Computed values

Cu3Au-type PtNi3, (111)-plane biaxial strain: -1%
functional: LDA
remark: doubtful
magnetic moment: 0.53 μB per atom
measured: unstrained PtNi3 (Cu3Au type, Pm-3m): saturation moment per atom = 0.415 μB (0 K, ordered state)